First-principles data

Formula	System	Theory	Remark	ΔE_B(Cu 2p) relative to the perfect crystal [eV]
cuprite Cu2O	(V_O + H_i) complex, charge -1, atom: Cu with 1 H at 1.71 Å, 1 O at 2.00 Å and 3 Cu at 2.38 to 2.49 Å, 1.4 Å from the defect	HSE06 ΔSCF on r2SCAN geometries	such values missed their lab check, which had only other elements	-0.91